{"formula": "AgZn5Ga4", "sg": "No. 166", "case": "Vac_{Ag}[0], cell size N_atoms = 40", "xc": "DFT-r2SCAN", "density of electronic states g(E) within roughly 0.4 eV on either side of the Fermi level [states/eV per atom]": 0.268}
{"formula": "ZrTi2Sn2S10", "sg": "No. 156", "case": "Li_{i}[0], 45-atom supercell, referenced to the pure elements", "xc": "HSE06+D3(BJ)", "remark": "doubtful: it includes the strain energy of another functional's geometry", "E_f [eV]": -1.93}
{"formula": "CsCl-type TiRu", "case": "Zn_{Ru}, site fraction 1/16", "xc": "DFT-r2SCAN", "density of electronic states g(E) within roughly 0.4 eV on either side of the Fermi level [states/eV per atom]": 0.303}
{"formula": "CaV2O5", "sg": "No. 11", "case": "Se_{O} (next to 3 V), site fraction 1/20", "xc": "DFT-PBEsol", "remark": "doubtful: it relaxed to a cell whose proportions differ from the given one's by over 8%", "substitution energy [eV]": 4.70}
{"formula": "TiVAs(100) slab", "sg": "No. 129", "case": "d_slab = 10.6 Å", "xc": "DFT-r2SCAN", "surface energy per unit area [J/m²]": 2.08}
{"formula": "Y2Au2Bi(101) slab", "sg": "No. 127", "case": "d_slab = 10.3 Å", "xc": "r²SCAN+rVV10", "surface energy per unit area [J/m²]": 1.24}
{"formula": "CdZn3S4", "sg": "No. 115", "case": "Sb_{Zn} (site 1 of 2), site fraction 1/12", "xc": "DFT-r2SCAN", "lattice constant a [Å]": 3.906, "unit-cell parameter c [Å]": 11.34, "doped-site bond distance d_avg, averaged over the 4 nearest neighbours [Å]": 2.730, "relative change in volume per atom [%]": 3.421}
{"formula": "Sr2Sb2O7", "sg": "No. 74", "case": "Vac_{Sb}[0] (site 1 of 2), 44-atom supercell, referenced to the pure elements", "xc": "GAM", "remark": "doubtful: it includes the strain energy of another functional's geometry", "E_f [eV]": 13.09}
{"formula": "BeHfSi", "sg": "P63/mmc", "case": "(11-20) surface, 3.7 Å film", "xc": "PET-MAD-S 1.6 (machine-learned potential)", "surface energy per unit area [J/m²]": 2.31}
{"formula": "Ca2TaPt3Si4", "sg": "No. 115", "xc": "DFT-PBEsol", "density of electronic states g(E) within roughly 0.4 eV on either side of the Fermi level [states/eV per atom]": 0.405}
{"formula": "Ag4Cu(110) slab", "sg": "No. 129", "case": "d_slab = 8.1 Å", "xc": "DFT-r2SCAN", "avg. NN distance r_NN [Å]": 2.712, "geometric slab thickness excluding atomic radii [Å]": 6.199, "minimum atomic pair distance r_min [Å]": 2.560}
{"formula": "wurtzite AlN", "sg": "No. 186", "case": "Nb_{Al}, site fraction 1/24", "xc": "DFT-r2SCAN", "total magnetic moment per cell [Bohr magnetons]": 2}
{"formula": "Mg2ZnO3", "sg": "P4/nmm", "case": "(001) surface, 12.7 Å film", "xc": "SevenNet-l3i5 (machine-learned potential)", "surface energy per unit area [J/m²]": 0.61}
{"formula": "NaCN phase III", "case": "O_{N}, site fraction 1/16", "xc": "DFT-r2SCAN", "lattice constant a [Å]": 3.600, "length of lattice vector b [Å]": 5.410, "unit-cell parameter c [Å]": 4.838, "average nearest-neighbor distance at the doped site [Å]": 1.216, "relative change in volume per atom [%]": -0.159}
{"formula": "MgSc2Zn", "sg": "P4/mmm", "xc": "DFT-r2SCAN", "lattice constant a [Å]": 3.393, "unit-cell parameter c [Å]": 7.269, "ρ [g/cc]": 3.563, "avg. NN distance r_NN [Å]": 2.949, "minimum atomic pair distance r_min [Å]": 2.884}
{"formula": "Co5Ga4Al(110) slab", "sg": "No. 123", "case": "d_slab = 8.0 Å", "xc": "DFT-PBEsol", "surface energy per unit area [J/m²]": 1.87}
{"formula": "VWAsP(010) slab", "sg": "No. 31", "case": "d_slab = 11.4 Å", "xc": "SG4", "density of electronic states g(E) within roughly 0.2 eV on either side of the Fermi level [states/eV per atom]": 0.577}
{"formula": "CaMgBi(100) slab", "sg": "No. 139", "case": "d_slab = 4.5 Å", "xc": "DFT-HSE06", "remark": "doubtful: this k-mesh is coarse for a metal", "electron affinity χ [eV]": 3.16}
{"formula": "UO2F2", "case": "Se substituting for F in a sheet, 1 in 14", "xc": "DFT-r2SCAN", "total magnetic moment per cell [Bohr magnetons]": 1, "largest single-site spin moment (m_max) [Bohr magnetons]": 0.623}
{"formula": "Mg2GaAl2InO8", "sg": "Cm", "xc": "DFT-HSE06", "cell volume per atom [Å^3/atom]": 10.4}
{"formula": "Co2HfSi2", "sg": "No. 139", "case": "Al_{Si}, site fraction 1/10", "xc": "DFT (LDA)", "density of electronic states g(E) within roughly 0.4 eV on either side of the Fermi level [states/eV per atom]": 0.578}
{"formula": "TiNbSi", "sg": "P31m", "case": "Mg substituting for Ti, 1 in 9", "xc": "DFT-PBEsol", "substitution energy [eV]": 0.96}
{"formula": "AgCuAl2S4", "sg": "I-42m", "case": "(100) surface, 10.6 Å film", "xc": "r²SCAN+D3(BJ)-ATM", "ionization potential (IP) [eV]": 6.07}
{"formula": "W3Si5C8", "sg": "No. 8", "case": "Ga_{Si} (site 5 of 5), site fraction 1/10", "xc": "DFT-PBEsol", "substitution energy [eV]": 1.48}
{"formula": "Pd3Ni(0001) slab", "sg": "No. 194", "case": "d_slab = 4.4 Å", "xc": "PBEsol+SOC", "electron work function [eV]": 5.24}
{"formula": "MgScPd4Sn2", "sg": "R-3m", "xc": "PET-OMat-S (machine-learned potential)", "K_0 [GPa]": 114}
{"formula": "RaCrS2", "sg": "P4/nmm", "case": "(001) surface, 9.1 Å film", "xc": "optPBE-vdW", "magnetization M [μB per atom]": 1.00}
{"formula": "Hf2CoN2(001) slab", "sg": "No. 139", "case": "d_slab = 17.4 Å", "xc": "DFT (LDA)", "density of electronic states g(E) within roughly 0.2 eV on either side of the Fermi level [states/eV per atom]": 0.392}
{"formula": "KTaO3", "sg": "No. 12", "case": "Vac_{K}[0], 30-atom supercell, referenced to the pure elements", "xc": "MACE-MPA-0 (machine-learned potential)", "E_f [eV]": 2.24}
{"formula": "HgP2(001) slab", "sg": "No. 96", "case": "d_slab = 19.6 Å", "xc": "DFT-r2SCAN", "surface energy per unit area [J/m²]": 0.39}
{"formula": "La5Pb2O12", "sg": "No. 12", "xc": "HSE12", "density of electronic states g(E) within roughly 0.4 eV on either side of the Fermi level [states/eV per atom]": 0.507}
{"formula": "TlNi3O6", "sg": "C2/m", "case": "(010) surface, 12.7 Å film", "xc": "DFT-r2SCAN", "remark": "doubtful", "surface energy per unit area [J/m²]": 0.99}